Calculated properties

- zinc-blende GaP (space group F-43m), Cu on Ga's site, charge -2, no free-carrier scattering, 1e20 defects/cm³: r²SCAN + T-matrix and Boltzmann transport (remark: this method missed its lab check on dopants that give free carriers; the change in the bonds probably reaches beyond the atoms calculated) ⟨τph-def⁻¹⟩ at 0.5 THz (mass difference only) 7.2e-05 ns⁻¹, ⟨τph-def⁻¹⟩ at 1 THz (mass difference only) 0.0013 ns⁻¹, ⟨τph-def⁻¹⟩ at 1.5 THz (mass difference only) 0.0081 ns⁻¹, ⟨τph-def⁻¹⟩ at 2 THz (mass difference only) 0.038 ns⁻¹, ⟨τph-def⁻¹⟩ at 3 THz (mass difference only) 0.63 ns⁻¹
- wurtzite BeO (space group P63mc), P on Be's site, charge +3, no free-carrier scattering, 1e20 defects/cm³: HSE06 (partly with r²SCAN force constants) + T-matrix and Boltzmann transport (remark: the same calculation in r2SCAN missed its lab check on dopants that give free carriers; from a small supercell, whose images affect the defect strongly; the force constants are rough) ⟨τph-def⁻¹⟩ at 3 THz (mass difference only) 0.33 ns⁻¹, ⟨τph-def⁻¹⟩ at 4 THz (mass difference only) 1.2 ns⁻¹, ⟨τph-def⁻¹⟩ at 6 THz (mass difference only) 11 ns⁻¹, ⟨τph-def⁻¹⟩ at 8 THz (mass difference only) 82 ns⁻¹, ⟨τph-def⁻¹⟩ at 12 THz (mass difference only) 53 ns⁻¹, ⟨τph-def⁻¹⟩ at 16 THz (mass difference only) 77 ns⁻¹
- wurtzite zinc oxide (space group P63mc), P_Zn center, [defect] = 1×10²⁰ cm⁻³, q = +3, ignoring scattering from mobile carriers: PBEsol (partly with r²SCAN force constants) + T-matrix and Boltzmann transport (remark: the same calculation in r2SCAN missed its lab check on dopants that give free carriers; the longest shear waves are probably too slow) ⟨τph-def⁻¹⟩ at 0.5 THz (mass difference only) 0.0034 ns⁻¹, ⟨τph-def⁻¹⟩ at 1 THz (mass difference only) 0.050 ns⁻¹
- α-Ga2O3 (space group R-3c), As on Ga's site, charge +2, no free-carrier scattering, 1e20 defects/cm³: r²SCAN + T-matrix and Boltzmann transport (remark: this method missed its lab check on dopants that give free carriers) ⟨τph-def⁻¹⟩ at 1.5 THz (mass difference only) 0.0014 ns⁻¹, ⟨τph-def⁻¹⟩ at 2 THz (mass difference only) 0.0051 ns⁻¹, ⟨τph-def⁻¹⟩ at 3 THz (mass difference only) 0.040 ns⁻¹, ⟨τph-def⁻¹⟩ at 4 THz (mass difference only) 0.30 ns⁻¹, ⟨τph-def⁻¹⟩ at 6 THz (mass difference only) 0.51 ns⁻¹, ⟨τph-def⁻¹⟩ at 8 THz (mass difference only) 0.67 ns⁻¹